LaAgAs2 (Pbcm); r²SCAN; elastic constant C44 41.0 GPa; elastic constant C55 40.9 GPa; elastic constant C66 40.1 GPa
Sc2CrSi2 (C2/m); r²SCAN; elastic constant C44 81.1 GPa; elastic constant C55 74.1 GPa; elastic constant C66 86.0 GPa; elastic constant C15 3.5 GPa; elastic constant C25 -1.0 GPa; elastic constant C35 6.7 GPa
ordered La2AgIn0.5Al0.5 (R-3m); r²SCAN; elastic constant C11 76.8 GPa; elastic constant C12 40.8 GPa; elastic constant C13 33.1 GPa; elastic constant C33 84.0 GPa; elastic constant C44 14.0 GPa; elastic constant C14 -5.8 GPa
YBi2SbO8 (Cmmm); r²SCAN; elastic constant C11 311 GPa; elastic constant C12 7.3 GPa; elastic constant C13 101 GPa; elastic constant C22 303 GPa; elastic constant C23 132 GPa; elastic constant C33 319 GPa